{"formula": "a-SiOₓ (x = 1.5, Si44O66 model)", "case": "reaction Si-O + NH3 → Si-NH2 + H-O of one molecule with one Si-O bond, in the activated complex for reaction at Si in 4-fold O coordination, cleaving a typical 1.61 Å bond to O that links 2 Si at an angle of 165°", "xc": "r2SCAN+rVV10", "remark": "the glass is a bond-switching model", "imaginary wavenumber with the rest of the glass held still [cm-1]": 174, "distance from the attacked Si to the leaving O [Å]": 2.51, "distance from the attacked Si to the molecule's N [Å]": 1.83, "distance from the molecule's N to the transferred H [Å]": 1.06, "distance from the leaving O to the transferred H [Å]": 1.59}
{"formula": "amorphous As2Se3", "case": "reaction As-Se + HCl → As-Cl + H-Se of one molecule with one As-Se bond, at one 2.41 Å bond picked as typical, with the attacked As bonded to 3 Se, and the leaving Se to 2 As at an angle of 93° to the bond, at the transition state", "xc": "r2SCAN+rVV10", "remark": "a learned potential made the glass; the highest of 2 saddles", "imaginary wavenumber with the rest of the glass held still [cm-1]": 240, "distance from the attacked As to the leaving Se [Å]": 2.48, "distance from the attacked As to the molecule's Cl [Å]": 2.91, "distance from the molecule's Cl to the transferred H [Å]": 1.64, "distance from the leaving Se to the transferred H [Å]": 1.68}
{"formula": "Ta3N5 in non-crystalline form", "case": "reaction Ta-N + NH3 → Ta-NH2 + H-N of one molecule with one Ta-N bond, saddle-point configuration, one Ta–N bond (1.97 Å) picked for low saddle-point energy, attacked Ta bound to 5 N, leaving N shared by 3 Ta, angles of 100° and 135° with this bond", "xc": "r2SCAN+rVV10", "remark": "a learned potential made the glass; other bonds change too; the attacked bond doesn't fully break", "imaginary wavenumber with the rest of the glass held still [cm-1]": 716, "distance from the attacked Ta to the leaving N [Å]": 2.08, "distance from the attacked Ta to the molecule's N [Å]": 2.66, "distance from the molecule's N to the transferred H [Å]": 1.38, "distance from the leaving N to the transferred H [Å]": 1.16}
{"formula": "GeS2 in non-crystalline form", "case": "reaction S-S + H2 → S-H + H-S of one molecule with one S-S bond, at one 2.05 Å bond picked for a low transition state and as typical, with the attacked S bonded to 1 S and 1 Ge, and the leaving S to 1 S and 1 Ge at an angle of 100° to the bond, at the transition state", "xc": "r2SCAN+rVV10", "remark": "a learned potential made the glass; other bonds change too", "imaginary wavenumber with the rest of the glass held still [cm-1]": 390, "distance from the attacked S to the leaving S [Å]": 3.40, "distance from the attacked S to the molecule's attacking H [Å]": 2.01, "distance from the molecule's attacking H to the transferred H [Å]": 0.86, "distance from the leaving S to the transferred H [Å]": 1.83}
{"formula": "amorphous SiOₓ with x = 1.75 (modelled as Si40O70)", "case": "reaction Si-Si + NH3 → Si-NH2 + H-Si of one molecule with one Si-Si bond, at one 2.37 Å bond picked for a low transition state, with the attacked Si bonded to 3 O and 1 Si, and the leaving Si to 3 O and 1 Si at angles of 107°, 110° and 112° to the bond, at the transition state", "xc": "r2SCAN+rVV10", "remark": "the glass is a bond-switching model", "imaginary wavenumber with the rest of the glass held still [cm-1]": 342, "distance from the attacked Si to the leaving Si [Å]": 3.27, "distance from the attacked Si to the molecule's N [Å]": 1.84, "distance from the molecule's N to the transferred H [Å]": 1.10, "distance from the leaving Si to the transferred H [Å]": 2.14}
{"formula": "amorphous SiBCN (hydrogen content 8 at.%, cell composition Si28B24N54C8H10)", "case": "reaction Si-N + CH3OH → Si-OCH3 + H-N of one molecule with one Si-N bond, TS for attack on Si at one typical site: 1.75 Å bond, Si with 4 N neighbors, leaving N with 3 Si neighbors, angles to the bond 99° and 125°", "xc": "r2SCAN+rVV10", "remark": "the glass is a bond-switching model; other bonds change too; the attacked bond doesn't fully break", "imaginary wavenumber with the rest of the glass held still [cm-1]": 498, "distance from the attacked Si to the leaving N [Å]": 1.82, "distance from the attacked Si to the molecule's O [Å]": 2.66, "distance from the molecule's O to the transferred H [Å]": 1.42, "distance from the leaving N to the transferred H [Å]": 1.15}
{"formula": "InGaZnO4 in non-crystalline form", "case": "reaction Zn-O + NH3 → Zn-NH2 + H-O of one molecule with one Zn-O bond, at one 1.97 Å bond picked for a low transition state, with the attacked Zn bonded to 5 O, and the leaving O to 2 Zn, 1 Ga and 1 In at angles of 91°, 104° and 148° to the bond, at the transition state", "xc": "r2SCAN+rVV10", "remark": "a learned potential made the glass; other bonds change too; the attacked bond doesn't fully break; a higher saddle may lie on the way", "imaginary wavenumber with the rest of the glass held still [cm-1]": 101, "distance from the attacked Zn to the leaving O [Å]": 2.13, "distance from the attacked Zn to the molecule's N [Å]": 2.40, "distance from the molecule's N to the transferred H [Å]": 2.01, "distance from the leaving O to the transferred H [Å]": 0.98}
{"formula": "Si-rich a-SiN:H with 13 at.% H (Si52N56H16 model)", "case": "reaction Si-Si + H2 → Si-H + H-Si of one molecule with one Si-Si bond, at one 2.43 Å bond picked as typical, with the attacked Si bonded to 1 H, 2 N and 1 Si, and the leaving Si to 3 N and 1 Si at angles of 91°, 98° and 145° to the bond, at the transition state", "xc": "r2SCAN+rVV10", "remark": "the glass is a bond-switching model; other bonds change too", "imaginary wavenumber with the rest of the glass held still [cm-1]": 1227, "distance from the attacked Si to the leaving Si [Å]": 2.78, "distance from the attacked Si to the molecule's attacking H [Å]": 1.70, "distance from the molecule's attacking H to the transferred H [Å]": 1.19, "distance from the leaving Si to the transferred H [Å]": 1.84}